Simulation summary

[DFT-PBEsol] Nb3CuO8 (No. 15) (remark: doubtful): mean electronic relative permittivity = 10.49, long-wavelength refractive index (mean over directions) = 3.239
[HSE12] RuW2 (No. 123): theoretical band gap = 0.00 eV
[DFT (r2SCAN)] MgCN2 (No. 194), uniaxially strained by -1.2% along [1-100]: volume = 10.7 Å³ per atom
[r²SCAN+D3(BJ)] GaZn3Ba (No. 107): density of states within about 0.4 eV of the Fermi level = 0.520 states/eV per atom
[DFT (r2SCAN)] TiTa2Mg2 (No. 139): energy of formation = 0.17 eV per atom
[LDA+U] Co2MnGd2 (No. 71): theoretical band gap = 0.00 eV
[DFT-PBEsol] PtMn2W (No. 123): volume = 12.9 Å³ per atom
[DFT-PBEsol] AlScTe3 (No. 11): lowest optical phonon at the zone centre (negative if imaginary) = 30.21 cm⁻¹
[DFT-PBEsol] GaFrO2 (No. 122), (001)-plane biaxial strain: -2.4%: energy relative to the unstrained cell = 5.381 meV/atom, mean in-plane stress, positive in tension = -1.951 GPa
[Stillinger-Weber (force field)] Hg5Se3Te2 (No. 44): volume = 30.3 Å³ per atom
[vdW-DF-cx] NiNbGe (No. 139): energy of formation = -0.51 eV per atom
[MS2] VNbB4 (No. 51), 2/2 superlattice: energy of formation = -0.68 eV per atom